DFT results

The reaction [C4H9S]* + HfCl4 → Cl* + [C4H9S]HfCl3 at a full inhibitor layer of butanethiol (bound by BuSH + OH* → C4H9S* + H2O; 5.2 per nm²) on amorphous InGaZnO4 with 6.9 OH per nm² (1.16 nm² cell, gas at 10 Pa) was studied in transition-state theory on rev-vdW-DF2//r2SCAN+rVV10 (remark: not checked against measurements; from a constrained structure, not a true saddle; one patch of a glass that a learned potential made; the slab has a lower form; with estimated vibrations), where its Arrhenius activation energy of the reaction from the adsorbed state (250 °C) equals 0.26 eV, its log10 of the rate constant of the reaction from the adsorbed state in s⁻¹ (250 °C) equals 10.6 and its log10 of the reaction probability per collision (250 °C) equals -6.6. Within r2SCAN+rVV10, bis(ethylcyclopentadienyl)ruthenium adsorbed on a full inhibitor layer of (dimethylamino)trimethylsilane (bound by SiMe3(NMe2) + H* → SiC3H9* + C2H7N; 0.7 per nm²) on methylated amorphous SiO2 (a model of SiOCH), with 2.8 Si-CH3 and 1.4 OH per nm² (1.45 nm² cell) (remark: one patch of a glass that a learned potential made; the slab may have a lower form) is found to have a shortest distance from the molecule's C to the surface's H of 2.61 Å, a height of the precursor's Ru above the undisturbed layer's top heavy atom of 0.3 Å and a net Bader charge of the adsorbed molecule of 0.01 e.